First-principles data

Formula  Symmetry  System  Method  Remark  Highest-frequency Γ mode without LO–TO splitting [cm^-1]
CsSrH2F  P4/mmm  at 1 GPa  DFT-PBEsol  without LO-TO splitting  1123
MgNiZn  Imma  -  DFT-PBEsol  without LO-TO splitting  326
beta-molybdenum digermanide  I4/mmm, no. 139  +4.5% shear deformation between [001] and [100]  WC  without LO-TO splitting  271
CaTlSeCl  R3m  -  r2SCAN+rVV10  without LO-TO splitting  227
ScAgZn2  F-43m, no. 216  -  HISS  without LO-TO splitting  243
Au4Al3  I4/mmm, no. 139  -  DFT (r2SCAN)  without LO-TO splitting  349
HfIrCoAl  F-43m, no. 216  -  PET-OMat-S (machine-learned potential)  without LO-TO splitting  271
Au2TiSe3  Imm2, no. 44  -  DFT (r2SCAN)  without LO-TO splitting  331
Zr2RuCo3  R-3m  -  DFT-PBEsol  without LO-TO splitting  308
TaWMo2  Cmmm, no. 65  -  DFT-PBEsol  without LO-TO splitting  241
Nb2W3Mo4  P-3m1, no. 164  under biaxial strain of +0.5% in the (0001) plane  PET-MAD-S 1.6 (machine-learned potential)  without LO-TO splitting  219
NaBeP  P4/nmm, no. 129  -  PET-OMat-S+D3(BJ) (machine-learned potential)  without LO-TO splitting  598